Computed values

* spinel disodium molybdate, (100) facet: r2SCAN (remark: may be polar) specific surface energy 1.38 J m-2